DFT results

Formula; System; Functional; Ta-N distance (bond that the reaction breaks) [Å]; Ta-N Mayer bond order (bond that the reaction breaks); H-Si distance (bond that the reaction breaks) [Å]; H-Si Mayer bond order (bond that the reaction breaks); Ta-Si distance (bond that the reaction forms) [Å]; Ta-Si Mayer bond order (bond that the reaction forms)
activated complex [Ta(N(CH3)2)5·SiH2Cl2]‡ of the gas-phase silylation to Ta(N(CH3)2)4(SiHCl2) + HN(CH3)2; singlet channel, step 2 out of 2; ωB97X-D3(BJ); 2.51; 0.32; 2.58; 0.11; 3.46; 0.25